First-principles data

We ran HSE06+D3 on a 2D slab of Po<sub>2</sub>Bi<sub>2</sub>S (R-3m) (1-layer) and found that its average electron effective mass is 0.07 m_0. We ran LDA on the (100) surface of CdO (I4/mcm) (7.6 Å film) (remark: doubtful: the gap is so narrow that the bands may be crossed or inverted) and found that its calculated smallest direct gap is 1.037 eV. In the lab, CdO (Fm-3m) shows a smallest direct gap of 2.22 eV (polycrystal, optical, degenerate n-type, annealed at 800 C, Burstein-shifted, photocurrent spectroscopy).